Computed values

PaZrMoO₆ in No. 163 was studied in r2SCAN+U, where its average QTAIM charge of Pa equals 2.93 e, its average QTAIM charge of Zr equals 2.63 e, its average QTAIM charge of Mo equals 2.05 e and its average QTAIM charge of O equals -1.27 e.